{"formula": "Si7Ge", "sg": "Cm", "case": "P substituting for Ge, 1 in 4", "xc": "r2SCAN meta-GGA", "theoretical widest band gap in the vicinity of the Fermi level [eV]": 0.237, "theoretical E_gap (HOMO-LUMO) [eV]": 0.000}
{"formula": "trigonal MoW₂N₃", "sg": "P3m1", "case": "neutral vacancy on the W sublattice (V_W) (site 1 of 4), 48-atom supercell, referenced to the pure elements", "xc": "PET-OMat-S (machine-learned potential)", "E_form [eV]": 1.71}
{"formula": "orthorhombic ZrCs₂PAs(0 1 0)", "sg": "Immm", "case": "thickness t = 8.0 Å", "xc": "PET-OMat-S (machine-learned potential)", "surface energy γ [J/m2]": 0.27}
{"formula": "orthorhombic WNbVTaO₈(1 0 0)", "sg": "Imm2", "case": "thickness t = 10.0 Å", "xc": "r2SCAN meta-GGA", "workfunction [eV]": 3.97}